Calculated properties

- TaNbAs2O10 (Amm2): GGA-PBEsol hole mass (harmonic mean over directions) 1.765 m_e, shear modulus (Hill average) 30.97 GPa, Young's modulus (Hill average) 84.30 GPa, Poisson's ratio (Hill average) 0.361, longitudinal speed of sound in a polycrystal 5.520 km/s
- rhombohedral ZnHfO3 (R-3): LDA (VWN) (remark: doubtful) hole mass (harmonic mean over directions) 1.569 m_e
- tetragonal ordered Cs1.5Rb0.5S (P-4m2): r²SCAN hole mass (harmonic mean over directions) 2.230 m_e
- rhombohedral K2PbSnCl6 (R3): DFT-LDA hole mass (harmonic mean over directions) 0.563 m_e
- tetragonal PbZnTe2 (P-4m2): WC (remark: doubtful: the gap is so narrow that the bands may be inverted) hole mass (harmonic mean over directions) 0.462 m_e
- rhombohedral yttrium orthoaluminate (R-3): TM hole mass (harmonic mean over directions) 1.738 m_e
- orthorhombic Cu2CdGeS2Te2 (Fmm2): HSE hole mass (harmonic mean over directions) 0.297 m_e
- Cs2NiF5 (P4/mmm): GGA-PBEsol (remark: doubtful) hole mass (harmonic mean over directions) 0.856 m_e